Crystal	Functional	Remark	Result
Hf₂₅.₇Y₁₂.₆O₄₄.₄N₁₇.₃ glass	r2SCAN+rVV10	a learned potential made the glass	density 8.17 g/cm³
non-crystalline Co0.69Ta0.19Mn0.12	r2SCAN	a learned potential made the glass	density 10.824 g/cm³; mean coordination 12.56; mean bond length 2.615 Å; formation energy 0.046 eV/atom
Ge0.38Te0.34Sb0.28 glass	r2SCAN+rVV10	a learned potential made the glass	density 5.723 g/cm³; Young's modulus 34.557 GPa; mean coordination 3.137; mean bond length 2.717 Å; formation energy 0.090 eV/atom
silicon lanthanum magnesium oxynitride glass (Si0.47La0.44Mg0.09O1.271N0.279)	a learned potential	-	density 4.586 g/cm³; number density 69.913 atoms/nm³; mean coordination of the cations 5.520
zirconium aluminum hafnium yttrium oxynitride glass (Zr0.47Al0.31Hf0.11Y0.11O0.804N0.658)	r2SCAN+rVV10	a learned potential made the glass	density 5.49 g/cm³
Si0.65B0.21Mg0.14O1.76 glass	r2SCAN+rVV10	a learned potential made the glass	density 2.250 g/cm³; Young's modulus 57.828 GPa; mean coordination of the cations 3.868; mean bond length 1.641 Å; formation energy -2.867 eV/atom
aluminum silicon hafnium oxynitride glass (Al0.49Si0.32Hf0.19O1.276N0.319)	r2SCAN+rVV10	a learned potential made the glass	density 4.476 g/cm³; Young's modulus 146.382 GPa; mean coordination of the cations 4.556; mean bond length 1.850 Å; formation energy -2.798 eV/atom
Si0.5Al0.21La0.17Sr0.12O1.69 glass	r2SCAN+rVV10	a learned potential made the glass	density 3.63 g/cm³